1. bare Rh(111) surface, C atom (in CH3AlCl; bonded to 3 H and Al) of reacted AlMe2Cl (split into CH3AlCl (on Rh) and CH3 (on Rh)), at a coverage of 1.01/nm²: r²SCAN on r²SCAN+rVV10 geometries (remark: other products may be lower) C Bader charge (ground state) -0.73 e, final-state Bader charge of C, including the core-hole charge -1.34 e, extra electrons in the adsorbate's Bader volumes with the core hole relative to the ground state (overestimate of charge transfer) 0.54
2. a-In-Zn-O (cation ratio In:Zn = 5:1), O atom (bonded to 4 In; 3.04 Å from the defect) at an O vacancy (charge +2; the missing O was bonded to 4 In; nearest metals In at 2.1 Å, In at 2.2 Å, In at 2.4 Å, In at 2.8 Å and In at 3.6 Å): r2SCAN (remark: such values missed their lab check; a learned potential made the glass) nuclear quadrupole coupling constant C_Q of ¹⁷O -2.07 MHz, quadrupolar asymmetry parameter ηQ 0.50
3. dissociative ionization of gaseous CrOCl into CrO + Cl⁺ + 2 e⁻ by electron impact: B2GP-PLYP-D3(BJ)//ωB97X-D3(BJ) (remark: not checked against measurements; spin-contaminated) thermodynamic energy threshold E_thr at 0 K 17.32 eV
4. freestanding ZrO2 membrane with (111) faces and 5 cation layers, derived from the monoclinic P21/c polymorph, 6 H2O adsorbed on each surface per 49 Å² cell: r²SCAN+rVV10 (remark: not checked against measurements) out-of-plane distance between metal-ion layers 1 and 2, numbered from each free surface and averaged over the two 2.841 angstrom, out-of-plane distance between metal-ion layers 2 and 3, numbered from each free surface and averaged over the two 2.850 angstrom
5. gas-phase reaction HfCl4(OMe2) → HfCl4 + Me2O: a collision-limit estimate on CCSD(T)//PBE0-D3(BJ) (remark: not checked against measurements) upper-limit estimate of log10(k∞ / s⁻¹) at T = 200 °C 9.3, upper-limit estimate of log10(k∞ / s⁻¹) at T = 300 °C 10.7, upper-limit estimate of log10(k∞ / s⁻¹) at T = 400 °C 11.7
6. borophosphosilicate glass (Si28B6P4O75, B:P:Si = 3:2:14), reaction B-O + HF → B-F + H-O of one molecule with one B-O bond, B–O scission at a site chosen as representative, 1.36 Å bond, target B bound to 3 O, leaving-group O shared by 1 B and 1 Si with a bridging angle of 124°: PBE0-D3(BJ) on r²SCAN+rVV10 geometries (remark: not checked against measurements; the glass is a bond-switching model) ΔE(free molecule + empty glass → pre-reaction complex) -0.34 eV
7. gas-phase reaction [GaCl2(NEt2)]2 → 2 GaCl2(NEt2): a collision-limit estimate on CCSD(T)//PBE0-D3(BJ) (remark: not checked against measurements) upper-limit estimate of log10(k∞ / s⁻¹) at T = 200 °C -5.8, upper-limit estimate of log10(k∞ / s⁻¹) at T = 300 °C -1.2, upper-limit estimate of log10(k∞ / s⁻¹) at T = 400 °C 2.0
8. amorphous InGaZnO4 with 6.9 OH per 100 Å² of surface, reaction O-H* + Ru(tmm)(CO)3 → O-Ru(CO)3(tmm·H)* (Ru(tmm)(CO)3 = tricarbonyl(trimethylenemethane)ruthenium) at a full inhibitor layer of (dimethylamino)trimethylsilane (bound by SiMe3(NMe2) + H* → SiC3H9* + C2H7N; 3.4 per nm²), less one molecule per cell,, 1.16 nm² supercell: r²SCAN+rVV10 (remark: not checked against measurements; from a constrained structure, not a true saddle; one patch of a glass that a learned potential made; the slab has a lower form; the true top may be higher) energy of the transition state with respect to the separated reactants 1.25 eV, reaction barrier from the adsorbed state 1.86 eV, ETS(inhibited) − ETS(uninhibited), each at its best site 0.96 eV
9. Si(100)-(2×1), with one H on each dimer atom, etch step (*Si)SiF3 + H2O(g) → *SiH + SiF3(OH)(g) (H2O breaking the last Si-Si back bond; once the site has reacted with 2 HF), 1.18 nm² cell: r²SCAN+rVV10 r(Si-O) at the TS, bond formed 1.75 angstrom, r(Si-H) at the TS, bond formed 2.05 angstrom, O-H separation at the saddle point (bond broken in the reaction) 1.08 angstrom, Si-Si interatomic distance at the saddle point, a bond the reaction breaks 2.90 angstrom, lower bound on the magnitude of the transition-state imaginary frequency 673 cm-1
10. (110)-oriented MgF2 surface, ligand transfer F* + SiCl2(CH3)2 → Cl* + SiFCl(CH3)2, which hands Cl to a top Mg atom (originally bonded to 5 F), 1.58 nm² surface cell: rev-vdW-DF2//r²SCAN+rVV10 (remark: r2SCAN+rVV10 missed its lab check on barriers; the ligand ends on another atom) effective activation energy Ea,eff (largest uphill climb from any state to a later one, desorption included) 0.87 eV
11. FeCl(CO)4 + Cl channel of gas-phase FeCl2(CO)4 dissociation: ωB97M-V//ωB97X-D3(BJ) (remark: not checked against measurements; far from the other functionals; the double hybrid and the other functionals disagree) dissociation energy at 0 K 2.76 eV
12. gaseous CrBr4, name: chromium tetrabromide: B2GP-PLYP-D3(BJ)//ωB97X-D3(BJ) (remark: not checked against measurements; spin-contaminated) EA_vert 3.02 eV, EA_ad 3.62 eV
13. elementary step Mo(CH2CHCH2)* + * → Mo(CH2CCH2)* + H* on Mo(321): harmonic transition-state theory on rev-vdW-DF2 (remark: this method missed its lab check on barriers) decadic logarithm of the forward rate coefficient in s⁻¹ at 200 °C 6.6, decadic logarithm of the forward rate coefficient in s⁻¹ at 300 °C 7.7, decadic logarithm of the forward rate coefficient in s⁻¹ at 400 °C 8.5, base-10 logarithm of the per-site reverse rate constant in s⁻¹ at 300 °C and unit coverages 4.9
14. cubic diamond (carbon), Y on a lattice site, global-minimum configuration found for each charge state: DD-r²SCAN (remark: the spin is unsure) ε(+/0) − Ev 1.38 eV, rate of change with pressure of ET − EV for the (+1/0) level 1 meV/GPa, pressure derivative of the (+1/0) level depth below the conduction-band minimum 5 meV/GPa
15. two-atom system of uncharged H and Hg in free space, lowest-lying state found, measured from the free-atom dissociation limit: scalar-relativistic ωB97M-V (remark: not checked against measurements) interaction energy at a separation of 0.07 Å 8613.5 eV, interaction energy at a separation of 0.1 Å 4899.7 eV, interaction energy at a separation of 0.125 Å 3343.9 eV, interaction energy at a separation of 0.15 Å 2383.7 eV, interaction energy at a separation of 0.2 Å 1324.2 eV, interaction energy at a separation of 0.25 Å 813.5 eV
16. β-Si3N4(0001) with 6.0 NH2 and 6.0 NH per nm², C atom (bonded to 3 H and Zn; one of 2 alike) of intact adsorbed ZnMe2, coverage 0.67 per nm²: HSE06 ΔSCF on r²SCAN+rVV10 geometries (remark: not checked against measurements) core-level C 1s binding-energy shift (relative to C bonded to 3 H and Zn in gaseous ZnMe2) -2.37 eV
17. platinum interstitial embedded in the layer of an unsupported 2H-WSe2 monolayer: rev-vdW-DF2 charge state with the lowest formation energy at midgap EF 0.00 e
18. monoclinic hafnia, Co interstitial defect, spin magnetic moments of 1 and 0 μB in charge states -2 and -3, respectively: r2SCAN (remark: one charge is never the lowest (negative U); may be a broken-symmetry spin state; the host also self-traps holes; such values missed their lab check) 0 K emission peak width (FWHM) for capture of a VBM hole by the -3 charge state 0.45 eV
19. amorphous In-Ga-Zn oxide (In:Ga:Zn = 3:1:2), O atom (bonded to 2 In and 1 Ga; 2.81 Å from the defect) at an O vacancy (charge +2; the missing O was bonded to 1 In, 1 Ga and 2 Zn; nearest metals Zn at 2.6 Å, Zn at 2.9 Å, Ga at 3.1 Å, In at 3.1 Å and In at 3.4 Å): r2SCAN (remark: such values missed their lab check; a learned potential made the glass; includes a lasting rearrangement of the glass) nuclear quadrupole coupling constant C_Q of ¹⁷O 4.15 MHz, quadrupolar asymmetry parameter ηQ 0.76
20. two-atom system of uncharged B and In in free space, most stable electronic state found: scalar-relativistic r²SCAN energy spacing of the two most stable electronic configurations identified at an interatomic distance of 1.8 Å 0.97 eV, energy spacing of the two most stable electronic configurations identified at an interatomic distance of 2 Å 0.62 eV
21. bare (100) face of TiN, H2 adsorbed, at a gas pressure of 10 Pa, in a 1.16 nm² simulation cell: transition-state theory on r²SCAN+rVV10 (remark: not checked against measurements) log10 of the equilibrium fractional coverage by the intact molecule at 250 °C, ignoring reactions -8.1
22. interstitial O in amorphous In-Ga oxide (In:Ga = 3:1), charge -2, as an oxide ion, with O bonded to In at 2.12 Å, In at 2.12 Å, In at 2.21 Å, In at 2.29 Å: r2SCAN (remark: a learned potential made the glass) highest harmonic frequency from a partial Hessian of the defect atoms only 531 cm-1, AIM charge q(O) of that atom -1.28 e
23. an adatom of Cu on free-standing monolayer 1T-SnS2: r²SCAN+rVV10 (remark: depends on the cell's size; such values missed their lab check) ε(0/-) − Ev 2.01 eV, Ec − ε(0/-) -0.06 eV, (0/-1) charge transition level relative to the vacuum level -5.10 eV
24. the gas-phase dissociative electron attachment e⁻ + HfCpBr3 → HfCpBr2⁻ + Br: ωB97M-V//ωB97X-D3(BJ) (remark: not checked against measurements; a ground state's spin is unsure) thermodynamic energy threshold E_thr at 0 K 3.44 eV
25. amorphous In-Ga oxide (In:Ga = 1:2), O vacancy (charge +1; the missing O was bonded to 1 In and 2 Ga; nearest metals Ga at 1.7 Å, In at 2.1 Å, Ga at 2.5 Å, In at 3.1 Å and Ga at 3.6 Å): HSE06 on r²SCAN geometries (remark: not checked against measurements; a learned potential made the glass; this form is never the stable one in HSE06) standard deviation of the complete electron paramagnetic resonance line shape from hyperfine coupling to indium, gallium and hydrogen nuclei 160.6 mT, second-moment width √M2 of the full In, Ga and H ESR hyperfine envelope omitting the nucleus with the largest share of M2 55.4 mT, spin participation ratio (as a fraction of a cell of about 180 atoms) 0.040
26. one silver atom on free-standing monolayer 1H-WS2 with one tungsten vacancy, transition state for permeation through the layer: r²SCAN+rVV10 sheet deformation energy 0.41 eV
27. bare Ru(0001) versus methylated amorphous SiO2 (a model of SiOCH), with 2.8 Si-CH3 and 1.4 OH per nm², initial uptake of bis(ethylcyclopentadienyl)ruthenium after the inhibitor 3-hexyne (100 Pa; a layer with a one-molecule gap in each cell wherever it stays), 10 Pa precursor partial pressure: transition-state theory on optB88-vdW//r²SCAN+rVV10 (no better than guessing on published processes) (remark: r2SCAN+rVV10 missed its lab check on sticking probabilities; first steps on ideal surfaces, not a film's selectivity; one patch of a glass that a learned potential made; the slab may have a lower form; this approach missed its lab check on selectivity; uptake on Ru(0001) is rough; uptake on SiOCH may be too high) base-10 logarithm of the uptake rate on Ru(0001) relative to SiOCH at 250 °C 9.2, base-10 logarithm of the uptake rate on Ru(0001) relative to SiOCH at 350 °C 6.9
28. CH4 adsorbed on fluorinated bixbyite Y2O3(111) with 3.1 bridging F per nm², associative (non-dissociative) adsorption at 0.52 nm⁻²: HSE06-D3//r²SCAN+rVV10 (remark: not checked against measurements) adsorption energy, negative when adsorption is favourable -0.34 eV
29. H at an O vacancy site in amorphous Ga Zn oxide with Ga and Zn in the atomic ratio 2:1, q = 0, H–Zn = 1.71 Å, H–Ga = 1.76 Å, nearest O at 2.45 Å from H: r2SCAN (remark: a learned potential made the glass) net charge on H by Bader partitioning -0.49 e
30. gaseous Cu(nacnac)(vtms), nacnac: N,N'-dimethyl-2,4-pentanediiminato, vtms: vinyltrimethylsilane: PBE0-D3(BJ) coordination bond length Cu-N, central atom to ligand 1.917 angstrom, r_min(Cu–C), centre to ligand 1.967 angstrom, upper end of the range of central Cu to ligand C distances 1.985 angstrom, q_IAO of the central Cu 0.93 e, net atomic charge of the central copper atom by Bader partitioning 0.71 e
31. InP (F-43m) with Sn on 6.25% of the In sites (1.2×10²¹ cm⁻³), periodic array of neutral dopants, at the undoped r2SCAN+rVV10 lattice, no spin-orbit coupling: r2SCAN (remark: not checked against measurements) cell volume times rms matrix element of the dopant potential between conduction states separated by 1.07 Å⁻¹ and lying 0.81 eV from the band edge 86 eV Å³
32. dissociation of adsorbed B2 into 2 adsorbed B atoms on Al/Sc-terminated Al3Sc(111): harmonic transition-state theory on rev-vdW-DF2 (remark: this method missed its lab check on barriers; the surface itself rearranges; an adsorbed atom has sunk below the surface; the saddle has no imaginary mode on a rigid slab) decadic logarithm of the forward rate coefficient in s⁻¹ at 200 °C -15.8, decadic logarithm of the forward rate coefficient in s⁻¹ at 300 °C -10.7, decadic logarithm of the forward rate coefficient in s⁻¹ at 400 °C -7.1, base-10 logarithm of the per-site reverse rate constant in s⁻¹ at 300 °C and unit coverages -3.4